an interfacial Si dangling bond (C₃ back-bonds) at nitrided SiO2 on polar 4H-SiC (0.7 Å into the 4H-SiC from interface 1, the Si face, (0001), of 4H-SiC against nitrided SiO2, total charge 0, reaction: Si• + HCl → Si-Cl + H) was studied in RPBE (remark: one path at one site in one model; not checked against measurements), where its energy of the initial state relative to the neutral dangling bond alone and HCl in the gas equals 1.44 eV, its energy of the transition state relative to the neutral dangling bond alone and HCl in the gas equals 1.71 eV, its energy of the final state relative to the neutral dangling bond alone and HCl in the gas equals 1.32 eV and its reaction energy from separated reactants to separated products equals 0.96 eV.

DB_As (back bonds to two Ga and one In) near the interface of Al2O3 with (110)-oriented In0.5Ga0.5As (1.0 Å into the In0.5Ga0.5As from interface 1, the upper (110) face of In0.5Ga0.5As against Al2O3, total charge 0, reaction: among the atoms of As• + HCl, a step that breaks As-Ga, Al-O, Al-O, Al-O, Al-Cl and O-H and forms As-Cl, Ga-O, Al-O, Al-H, O-Al, Al-O and Al-H) was studied in r²SCAN+rVV10 (remark: one path at one site in one model; may include a change elsewhere in the stack; the reactants have a lower arrangement; not checked against measurements), where its energy of the initial state relative to the neutral dangling bond alone and HCl in the gas equals -0.09 eV.

a Ge dangling bond (backed by three Ge) near the interface of Al2O3 on Ge(001) (0.6 Å into the Ge from interface 2, the lower (001) face of Ge against Al2O3, total charge 0, reaction: among the atoms of Ge• + HCl, a step that breaks O-Al, Al-Cl, O-H and Al-Cl and forms Ge-Cl, Ge-H and Al-O) was studied in LC-ωPBE (remark: one path at one site in one model; not checked against measurements), where its energy of the initial state relative to the neutral dangling bond alone and HCl in the gas equals -1.21 eV and its energy of the final state relative to the neutral dangling bond alone and HCl in the gas equals 0.89 eV.

Within LC-ωPBE, trivalent Si center back-bonded to two Si atoms and one O atom near the Si(001)/HfSiO4 interface (0.7 Å into the Si from interface 1, the upper (001) face of Si against HfSiO4, total charge 0, reaction: among the atoms of Si• + HCl, a step that breaks O-Hf and O-H and forms Si-H and Si-Cl) (remark: one path at one site in one model; the start was held apart, and is no minimum; not checked against measurements) is found to have an energy of the initial state relative to the neutral dangling bond alone and HCl in the gas of 0.88 eV.